Zn on In's site next to a vacancy of In in bixbyite In2O3 (Ia-3) (on the In site with 6 O neighbours at a mean 2.18 Å and the In site with 6 O neighbours at a mean 2.19 Å, net spin 2 μB at charge 0 and 1 μB at charge -1) was studied in HISS (remark: a lower electronic state was found; such barriers missed their lab check, and real ones can be far lower), where its classical activation energy for electron capture at charge 0, from the CC diagram equals 0.03 eV and its E$_b$ (Marcus), electron capture, q = 0 equals 0.02 eV. Within DD-r2SCAN, In$_{Si}$–Ni$_{i}$ in diamond cubic Si (M$_{tot}$ = 0 μ_B at q = +1, M$_{tot}$ = 1 μ_B at q = 0) (remark: such barriers missed their lab check, and real ones can be far lower) is found to have a ΔE$_b$ for hole capture, q = 0 (classical, from potential energy curves along the configuration coordinate) of 0.02 eV and a hole capture barrier from Marcus theory (initial charge state 0) of 0.02 eV. Within HISS, N$_{O}$–H$_{i}$ in InGaZnO$_4$ (P2/m) (cation-ordered structure, O site coordinated by 2 Ga + 2 Zn, average distance 2.03 Å, total magnetic moment 1 μB for q = +1 and 0 μB for q = 0, metastable configuration for q = +1) (remark: one charge is never the lowest (negative U); the pair isn't bound at some charges; the carrier changes its orbital on the way; from an extrapolated curve; such barriers missed their lab check, and real ones can be far lower) is found to have a ΔE$_b$ for hole capture, q = 0 (classical, from potential energy curves along the configuration coordinate) of 0.05 eV. Within hybrid DFT (HSE06), the point defect Cu$_{i}$ in corundum (Al$_2$O$_3$) (M$_{tot}$ = 1 μ_B at q = 0, M$_{tot}$ = 0 μ_B at q = -1, metastable state at q = -1) (remark: one charge is never the lowest (negative U); such barriers missed their lab check, and real ones can be far lower) is found to have a classical activation energy for electron capture at charge 0, from the CC diagram of 0.08 eV and an E$_b$ (Marcus), electron capture, q = 0 of 0.07 eV.